Relaxed structures from a DFT study of a free-standing 3.14 nm thick (001) film of IrSi (Pnma); 40 atomic layers, both faces Si-terminated and cut 0.89 Å above the next Ir layer

They can include metastable forms, forms that only their symmetry keeps from distorting, and reference structures, such as a clean host or a free molecule. Many lattices were held, and may come from another functional.

A film (20 Ir and 20 Si atoms), relaxed in PBEsol:
40
Lattice="3.2566 0 0 0 5.5489 0 0 0 45.6" pbc="T T F"
Si 0.814 4.366 7.784
Ir 2.442 2.776 8.555
Ir 2.442 0.054 9.01
Si 0.814 1.736 9.942
Si 2.442 3.821 10.702
Ir 0.814 5.524 11.59
Ir 0.814 2.761 12.146
Si 2.442 1.021 13.04
Si 0.814 4.536 13.846
Ir 2.442 2.801 14.705
Ir 2.442 0.028 15.275
Si 0.814 1.776 16.159
Si 2.442 3.798 16.954
Ir 0.814 5.54 17.83
Ir 0.814 2.765 18.404
Si 2.442 1.021 19.282
Si 0.814 4.548 20.075
Ir 2.442 2.805 20.953
Ir 2.442 0.029 21.527
Si 0.814 1.764 22.401
Si 2.442 3.785 23.199
Ir 0.814 5.52 24.073
Ir 0.814 2.744 24.647
Si 2.442 1.001 25.525
Si 0.814 4.528 26.318
Ir 2.442 2.784 27.196
Ir 2.442 0.009 27.77
Si 0.814 1.751 28.646
Si 2.442 3.772 29.441
Ir 0.814 5.521 30.325
Ir 0.814 2.748 30.895
Si 2.442 1.013 31.754
Si 0.814 4.528 32.56
Ir 2.442 2.788 33.454
Ir 2.442 0.025 34.01
Si 0.814 1.728 34.898
Si 2.442 3.813 35.658
Ir 0.814 5.495 36.59
Ir 0.814 2.773 37.045
Si 2.442 1.183 37.816

A film (20 Ir and 20 Si atoms), relaxed in r2SCAN:
40
Lattice="3.2566 0 0 0 5.5489 0 0 0 45.6" pbc="T T F"
Si 0.814 4.353 7.707
Ir 2.442 2.771 8.493
Ir 2.442 0.045 8.934
Si 0.814 1.739 9.883
Si 2.442 3.819 10.64
Ir 0.814 5.533 11.54
Ir 0.814 2.77 12.084
Si 2.442 1.012 12.993
Si 0.814 4.532 13.799
Ir 2.442 2.781 14.672
Ir 2.442 0.009 15.226
Si 0.814 1.774 16.128
Si 2.442 3.789 16.921
Ir 0.814 5.547 17.812
Ir 0.814 2.771 18.374
Si 2.442 1.012 19.265
Si 0.814 4.545 20.058
Ir 2.442 2.789 20.951
Ir 2.442 0.013 21.511
Si 0.814 1.766 22.403
Si 2.442 3.783 23.197
Ir 0.814 5.536 24.089
Ir 0.814 2.76 24.649
Si 2.442 1.004 25.542
Si 0.814 4.537 26.335
Ir 2.442 2.778 27.226
Ir 2.442 0.002 27.788
Si 0.814 1.76 28.679
Si 2.442 3.775 29.472
Ir 0.814 5.54 30.374
Ir 0.814 2.768 30.928
Si 2.442 1.017 31.801
Si 0.814 4.537 32.607
Ir 2.442 2.779 33.516
Ir 2.442 0.016 34.06
Si 0.814 1.73 34.96
Si 2.442 3.81 35.717
Ir 0.814 5.504 36.666
Ir 0.814 2.778 37.107
Si 2.442 1.196 37.893
